First-principles data

| compound | system | functional | remark | per-cell gain in infrared absorption intensity, given as that of one equally tall line [km/mol] |
|---|---|---|---|---|
| amorphous SiO2 with 4.1 OH per nm² | gain peak (mostly the antisymmetric C-H stretch of CH3 bonded to C) in the infrared difference spectrum (after less before, reacting groups only, field normal to the surface, 20 cm-1 line width) of the step O-H* + SiMe3(OEt) → O-SiMe2(OEt)* + CH4, 1.5 nm² cell | r2SCAN+rVV10 | not checked against measurements; one small patch, and a learned potential made the glass; the product may have lower forms | 16 |
| pristine Ir(111) | gain peak (mostly the umbrella of CH3 bonded to Si) in the infrared difference spectrum (after less before, reacting groups only, field normal to the surface, 20 cm-1 line width) of the step SiHMe3 → SiMe3* + H*, 1.0 nm² cell | r2SCAN+rVV10 | not checked against measurements; the product may have lower forms | 4.0 |